DFT results

At the r2SCAN+rVV10 level, C8H6Br2O4 [P21/c] shows a first-neighbor distance r(C–H) of 1.09 angstrom, a first-neighbor distance r(C–O) of 1.22 angstrom, a shortest C–C distance of 1.36 angstrom and a first-neighbor distance r(C–Br) of 1.88 angstrom.
At the r2SCAN+U+rVV10 level, C14H30CoN2O16 [P-1] shows a first-neighbor distance r(H–O) of 0.97 angstrom, a first-neighbor distance r(N–H) of 1.04 angstrom, a first-neighbor distance r(H–C) of 1.08 angstrom, a first-neighbor distance r(C–O) of 1.24 angstrom, a shortest C–C distance of 1.39 angstrom and a first-neighbor distance r(Co–O) of 2.10 angstrom.